Formula; Functional; Remark; std. dev. of the charge-state transition level ε(+1/-1) over sites [eV]
chlorine-on-oxygen substitutional defect in InGaZnO₄ (amorphous, 270 K/ps cooling); DD-PBE0; "a learned potential made the glass; not checked against measurements; some of its traps are shallow in r2SCAN, and may ionise in a larger cell"; 0.17